Task: estimate the DFT (r2SCAN) result for Ti6Sn2N (P-3m1) (remark: the magnetic order is undecided).
Answer: magnetic moment per atom 0.0 μ_B/atom